First-principles data

VCrB2 [Amm2], Ti substituting for V, 1 in 7 / DFT (PBEsol) / substitution energy: -0.18 eV
CdAt3 [C2, monoclinic], substitutional tellurium on the astatine site (Te_At) (site 1 of 4), substitution level 1/24 / r²SCAN+rVV10 (remark: doubtful: it includes the strain energy of another functional's geometry) / substitution energy: 1.37 eV
anorpiment (arsenious sulfide), substitutional antimony on the arsenic site (Sb_As) (site 1 of 4), substitution level 1/16 / PBEsol+D3(BJ) (remark: doubtful: it includes the strain energy of another functional's geometry) / substitution energy: -0.23 eV
In4N2PAs [P3m1, trigonal], substitutional germanium on the phosphorus site (Ge_P), substitution level 1/4 / hybrid DFT (HSE06) / substitution energy: 1.63 eV
SnGe5S3Te3 [P1, triclinic], substitutional gallium on the germanium site (Ga_Ge) (site 3 of 5), substitution level 1/10 / AM05 (remark: doubtful: it includes the strain energy of another functional's geometry) / substitution energy: -0.11 eV
ZrP2O7 [Pnnm], As substituting for P, 1 in 8 / MACE-MPA-0 (machine-learned potential) / substitution energy: 4.02 eV
cuprous nitrate [R-3c, rhombohedral], substitutional silicon on the nitrogen site (Si_N), substitution level 1/8 / MACE-MPA-0 (machine-learned potential) / substitution energy: -6.70 eV
K4Au7Ge2 [R-3m, rhombohedral], substitutional gallium on the germanium site (Ga_Ge), substitution level 1/4 / DFT (PBEsol) / substitution energy: 0.11 eV